First-principles data

When Mo on Si's site in HfSiO4 in I41/amd is calculated with HSE06, the minimum Mo–O interatomic distance in charge state -1 is 1.91 angstrom, the Δr(Mo) from the lattice site, q = -1 is 0.00 angstrom, the minimum Mo–O interatomic distance in charge state -3 is 1.91 angstrom, the Δr(Mo) from the lattice site, q = -3 is 0.66 angstrom, the minimum Mo–O interatomic distance in charge state -4 is 1.91 angstrom and the Δr(Mo) from the lattice site, q = -4 is 0.53 angstrom.
When molybdenum incorporated on the tin sublattice in alpha-tin(II) oxide is calculated with r2SCAN+rVV10, the minimum Mo–O interatomic distance in charge state +1 is 1.97 angstrom, the Δr(Mo) from the lattice site, q = +1 is 0.28 angstrom, the minimum Mo–O interatomic distance in charge state 0 is 2.09 angstrom and the Δr(Mo) from the lattice site, q = 0 is 0.31 angstrom.
When Mo on Y's site in YAG (Y3Al5O12) in Ia-3d is calculated with r2SCAN, the minimum Mo–O interatomic distance in charge state +3 is 2.04 angstrom, the Δr(Mo) from the lattice site, q = +3 is 0.02 angstrom, the minimum Mo–O interatomic distance in charge state 0 is 2.16 angstrom, the Δr(Mo) from the lattice site, q = 0 is 0.07 angstrom, the minimum Mo–O interatomic distance in charge state -1 is 2.32 angstrom and the Δr(Mo) from the lattice site, q = -1 is 0.05 angstrom.
We ran r2SCAN on molybdenum incorporated on the tantalum sublattice in B-ditantalum pentoxide in C2/c and found that its minimum Mo–O interatomic distance in charge state -3 is 1.99 angstrom and its Δr(Mo) from the lattice site, q = -3 is 0.25 angstrom.
When interstitial Mo in alpha-Ga2O3 in R-3c is calculated with HSE06 (remark: the guest may have taken a host atom's site; this charge state isn't settled), the minimum Mo–O interatomic distance in charge state +6 is 1.75 angstrom, the minimum Mo–O interatomic distance in charge state +5 is 1.79 angstrom, the minimum Mo–O interatomic distance in charge state +4 is 1.89 angstrom and the minimum Mo–O interatomic distance in charge state +3 is 2.04 angstrom.
We ran DD-RSH-CAM on molybdenum incorporated on the yttrium sublattice in cubic yttrium sesquioxide in Ia-3 (at the 8a Wyckoff position with 6 O nearest neighbours, average distance 2.28 Å) and found that its minimum Mo–O interatomic distance in charge state -1 is 2.19 angstrom and its Δr(Mo) from the lattice site, q = -1 is 0.11 angstrom.
When molybdenum in an interstitial position in hexagonal lanthanum sesquioxide in P-3m1 is calculated with DD-RSH-CAM, the minimum Mo–O interatomic distance in charge state +6 is 1.88 angstrom, the minimum Mo–O interatomic distance in charge state +5 is 1.88 angstrom, the minimum Mo–O interatomic distance in charge state +4 is 2.05 angstrom, the minimum Mo–O interatomic distance in charge state +3 is 2.13 angstrom, the minimum Mo–O interatomic distance in charge state +1 is 2.26 angstrom and the minimum Mo–O interatomic distance in charge state 0 is 2.29 angstrom.
When molybdenum in an interstitial position in ferroelectric orthorhombic zirconium(IV) oxide is calculated with DD-RSH-CAM (remark: this charge state isn't settled), the minimum Mo–O interatomic distance in charge state +6 is 1.81 angstrom, the minimum Mo–O interatomic distance in charge state +5 is 1.83 angstrom, the minimum Mo–O interatomic distance in charge state +4 is 1.93 angstrom, the minimum Mo–O interatomic distance in charge state +3 is 2.01 angstrom, the minimum Mo–O interatomic distance in charge state +1 is 2.06 angstrom and the minimum Mo–O interatomic distance in charge state 0 is 2.08 angstrom.
We ran HSE06 on molybdenum incorporated on the zirconium sublattice in Pb$_2$ZrTiO$_6$ (lead zirconate titanate 50/50) in R3m and found that its minimum Mo–O interatomic distance in charge state -1 is 2.07 angstrom, its Δr(Mo) from the lattice site, q = -1 is 0.13 angstrom, its minimum Mo–O interatomic distance in charge state -3 is 2.05 angstrom and its Δr(Mo) from the lattice site, q = -3 is 0.13 angstrom.
We ran DD-RSH-CAM on molybdenum in an interstitial position in tetragonal perovskite lead(II) titanate (remark: this charge state isn't settled) and found that its minimum Mo–O interatomic distance in charge state +6 is 1.88 angstrom, its minimum Mo–O interatomic distance in charge state +5 is 1.92 angstrom, its minimum Mo–O interatomic distance in charge state +4 is 1.96 angstrom and its minimum Mo–O interatomic distance in charge state +2 is 2.02 angstrom.
We ran DD-RSH-CAM on Mo on Ti's site in cubic SrTiO3 in Pm-3m and found that its minimum Mo–O interatomic distance in charge state -1 is 2.04 angstrom and its Δr(Mo) from the lattice site, q = -1 is 0.00 angstrom.
We ran DD-RSH-CAM on molybdenum incorporated on the lithium sublattice in LiNbO3-type lithium metatantalate and found that its minimum Mo–O interatomic distance in charge state +5 is 1.79 angstrom, its Δr(Mo) from the lattice site, q = +5 is 0.14 angstrom, its minimum Mo–O interatomic distance in charge state +4 is 1.79 angstrom, its Δr(Mo) from the lattice site, q = +4 is 0.18 angstrom, its minimum Mo–O interatomic distance in charge state +3 is 1.94 angstrom and its Δr(Mo) from the lattice site, q = +3 is 0.18 angstrom.
We ran DD-RSH-CAM on Mo on Dy's site in Dy2O3 in Ia-3 (on the 8a site with 6 O neighbours at a mean 2.28 Å) and found that its minimum Mo–O interatomic distance in charge state 0 is 2.16 angstrom, its Δr(Mo) from the lattice site, q = 0 is 0.00 angstrom, its minimum Mo–O interatomic distance in charge state -1 is 2.16 angstrom and its Δr(Mo) from the lattice site, q = -1 is 0.08 angstrom.
When molybdenum incorporated on the silicon sublattice in sinoite (disilicon dinitride oxide) is calculated with r2SCAN (remark: this charge state isn't settled), the minimum Mo–O interatomic distance in charge state -1 is 1.98 angstrom and the Δr(Mo) from the lattice site, q = -1 is 0.39 angstrom.
We ran r2SCAN on interstitial Mo in tetragonal BaTiO3 in P4mm (remark: the perfect host is probably unstable at 0 K) and found that its minimum Mo–O interatomic distance in charge state +6 is 1.76 angstrom, its minimum Mo–O interatomic distance in charge state +5 is 1.82 angstrom, its minimum Mo–O interatomic distance in charge state +4 is 1.89 angstrom, its minimum Mo–O interatomic distance in charge state +3 is 1.97 angstrom, its minimum Mo–O interatomic distance in charge state +2 is 2.04 angstrom and its minimum Mo–O interatomic distance in charge state +1 is 2.07 angstrom.
We ran DD-RSH-CAM on molybdenum in an interstitial position in alpha-beryllium monoxide (remark: the guest may have taken a host atom's site) and found that its minimum Mo–O interatomic distance in charge state +6 is 1.70 angstrom, its minimum Mo–O interatomic distance in charge state +5 is 1.68 angstrom and its minimum Mo–O interatomic distance in charge state +4 is 1.83 angstrom.